First-principles data

ZnTe, (10-10)-oriented slab, about 11 Å thick, with S for the outermost Te; HSE06@PBE; electron affinity χ 3.94 eV
hexagonal Zr<sub>5</sub>CuSn<sub>3</sub> [P6<sub>3</sub>/mcm, hexagonal]; PBE; DOS within ~0.4 eV of E<sub>F</sub> 0.784 states/eV per atom
orthorhombic KNaTe [Pnma, orthorhombic], (001) facet, 9.4 Å film; PET-OMat-S (machine-learned potential); γ<sub>surf</sub> 0.25 J m⁻²
Ta2NbCo8Al [C2/m]; RPBE (remark: doubtful: it includes the strain energy of another functional's geometry); mixing energy relative to Ta<sub>3</sub>Co<sub>8</sub>Al and Nb<sub>3</sub>Co<sub>8</sub>Al in the C2/m structure 0.243 meV per atom
LiLaVO4 [P4/nmm], (100) surface, 3.8 Å film; PBE (remark: doubtful: differences from other cells or methods may come from unequal k-meshes, smearings or other settings); spin polarization near the Fermi level 99.28 %
tetragonal KMgScN<sub>2</sub> [P-4m2, tetragonal], Sb<sub>Mg</sub>, 1 in 8; PBE (remark: doubtful: it includes the strain energy of another functional's geometry); energy of substitution 3.07 eV
monoclinic SbGaSe<sub>2</sub>Te [C2/m, monoclinic], free-standing 2D crystal, 2 layers; r2SCAN+D3(BJ); electron affinity χ 4.70 eV
hexagonal MgTe [P6<sub>4</sub>22, hexagonal], (10-10) facet, 14.2 Å film; r2SCAN; average nearest-neighbour interatomic distance 2.768 Å; film thickness measured between the outermost atomic centers 11.83 Å; smallest interatomic separation 2.702 Å
LiBiO3 [R-3c], (11-20) surface, 5.4 Å film; PBEsol; average nearest-neighbour interatomic distance 1.997 Å; film thickness measured between the outermost atomic centers 4.609 Å; smallest interatomic separation 1.925 Å
hexagonal HfN [P6<sub>3</sub>mc, hexagonal]; rev-vdW-DF2; E<sub>f</sub> -1.55 eV atom⁻¹ [measured: HfN (Fm-3m): formation enthalpy -373.6 kJ/mol (298.15 K)]
hexagonal AlCu [P-6m2, hexagonal], (11-20) facet, 5.6 Å film; PBEsol; DOS within ~0.2 eV of E<sub>F</sub> 0.422 states/eV per atom
cubic Cu<sub>4</sub>SnN<sub>4</sub> [P-43m, cubic]; rSCAN; DOS within ~0.4 eV of E<sub>F</sub> 0.713 states/eV per atom
K2BrCl [P4/mmm], neutral Li interstitial, 32-atom cell; PBEsol (remark: doubtful: the moment doesn't fit the electron count, so bands are partly filled on this k-mesh); cell spin magnetic moment 0.750 μ_B; max. atomic spin moment m<sub>s</sub> 0.007 μ_B
orthorhombic TiTaSi<sub>4</sub> [F222, orthorhombic], neutral v<sub>Ta</sub>, 36-atom cell, from the pure elements; SevenNet-l3i5 (machine-learned potential); E<sub>f</sub> 3.02 eV
ZnO [P42/mnm], (100) surface, 8.3 Å film; HSE06@PBE; ionization potential 7.07 eV [measured: ZnO (P63mc): ionisation energy 7.3 eV (n-type, depends on adsorbed gases)]
TiTaRu2 [P4/mmm]; PBEsol (remark: doubtful); DOS within ~0.4 eV of E<sub>F</sub> 0.731 states/eV per atom
GaS, free-standing 2D crystal; PBE; electron affinity χ 3.94 eV
tetragonal ScZrCu<sub>2</sub> [P4/mmm, tetragonal], (110) facet, 9.0 Å film; PBE; E<sub>vac</sub> − E<sub>F</sub> 3.61 eV
C54 TiSi<sub>2</sub> [Fddd, orthorhombic], (100) facet, 6.0 Å film; PBEsol; DOS within ~0.2 eV of E<sub>F</sub> 0.707 states/eV per atom
Mn3Ir, (0001) film, about 8 Å thick; vdW-DF-cx; computed energy gap 0.00 eV
In2NP [R3m], neutral H interstitial, 28-atom cell; PBE; maximum host-atom displacement Δr<sub>max</sub> 0.716 Å
beta-Bi<sub>2</sub>Ti<sub>4</sub>O<sub>11</sub>, P<sub>O</sub> (site 2 of 6), 9.09% P; PW91 (remark: doubtful); cell spin magnetic moment 1 μ_B; max. atomic spin moment m<sub>s</sub> 0.235 μ_B
orthorhombic NbW<sub>2</sub>Mo<sub>2</sub> [Fmmm, orthorhombic], (010) facet, 6.7 Å film; PBE; DOS at E<sub>F</sub> 1.030 states/eV per atom
orthorhombic Co<sub>4</sub>Pt<sub>3</sub>Cu<sub>5</sub> [Pmm2, orthorhombic]; EAM (force field); average volume per atom 12.0 Å³/atom
tetragonal Ni<sub>4</sub>Co<sub>3</sub>Pt [P4/mmm, tetragonal]; WC; DOS within ~0.4 eV of E<sub>F</sub> 1.240 states/eV per atom; spin polarization near the Fermi level -61.50 %; max. atomic spin moment m<sub>s</sub> 1.760 μ_B
orthorhombic MgCdSSe [Pmm2, orthorhombic], neutral Mg<sub>Cd</sub>, 32-atom cell, from the pure elements; PBE+D3 (remark: doubtful: it includes the strain energy of another functional's geometry); E<sub>f</sub> -1.48 eV
hexagonal Gd<sub>2</sub>O<sub>3</sub>, (0001) facet, 17.5 Å film; HSE06+D3(BJ); electron affinity χ 1.68 eV [measured: Gd2O3 (Ia-3): electron affinity 2.5 eV]
RuNiSi2 [P21], (100) surface, 13.7 Å film; HSE06 (remark: doubtful); E<sub>vac</sub> − E<sub>F</sub> 4.35 eV
NiSi, (001)-oriented slab, about 11 Å thick, with Co for the outermost Ni; LDA; DOS within ~0.2 eV of E<sub>F</sub> 0.359 states/eV per atom
orthorhombic WMo [Cmme, orthorhombic], (110) facet, 5.1 Å film; PET-OMat-S (machine-learned potential); γ<sub>surf</sub> 3.02 J m⁻²
P-AuBr, free-standing 2D crystal, 2 layers; r2SCAN+D3(BJ); average nearest-neighbour interatomic distance 2.478 Å; separation of the outermost nuclei along the surface normal 10.31 Å; average interlayer spacing 6.318 Å
Ba2AgSb [Fm-3m], (110) surface, 11.6 Å film; PBE0@PBE; ionization potential 3.18 eV